First-principles data

Compound  Symmetry  Case  Theory  Remark  Result
TiIr3  No. 194  Mo_Ti defect, on 1 of 6 sublattice sites  TM  -  average DOS within approximately ±0.4 eV of the Fermi level 0.724 states/eV per atom
Cd5S3SeTe  Imm2  (010) surface, 4.3 Å film  DFT-PBEsol  -  E_vac − E_VBM 5.26 eV
ZrNi2Sn  No. 194  -  MACE-MPA-0 (machine-learned potential)  -  incompressibility 162 GPa
Pd5Sn  R32  (10-10) surface, 4.2 Å film  hybrid DFT (HSE06)  -  average DOS within approximately ±0.2 eV of the Fermi level 0.338 states/eV per atom
ordered NbWS3.5Te0.5  No. 156  Sb_Nb defect (3-fold site), 16.7% Sb doping  rev-vdW-DF2  -  average DOS within approximately ±0.4 eV of the Fermi level 0.346 states/eV per atom
Ba4P2O  No. 64  -  DFT-PBEsol  -  atomic volume 30.6 Å³ per atom
MgLu2Ge2 (100) surface  No. 127  7.1 Å slab  DFT-PBEsol  doubtful  average DOS within approximately ±0.2 eV of the Fermi level 0.423 states/eV per atom
Hf3CrAl2C2  No. 156  neutral N_i defect, periodic cell with 32 atoms  optB88-vdW  -  average DOS within approximately ±0.4 eV of the Fermi level 0.438 states/eV per atom; spin polarization near EF 13.22 %; total spin moment per cell 4.809 μB; largest local magnetic moment (spin contribution) 1.506 μB
Cr3Mn4  No. 139  -  DFT-PBEsol  -  atomic volume 10.7 Å³ per atom
hexagonal LaH3O3  P63/m  (0001) surface, 3.8 Å film  DFT (r2SCAN)  -  surface energy 0.49 J/m^2
Ir2CuAl4  No. 166  neutral V_Cu defect, periodic cell with 49 atoms  optB88-vdW  -  average DOS within approximately ±0.4 eV of the Fermi level 0.294 states/eV per atom
α′-CoFe  -  Zn_Fe defect, on 1 of 16 sublattice sites  DFT-PBEsol  -  average DOS within approximately ±0.4 eV of the Fermi level 0.778 states/eV per atom; spin polarization near EF -58.66 %; total spin moment per cell 68.31 μB; largest local magnetic moment (spin contribution) 2.793 μB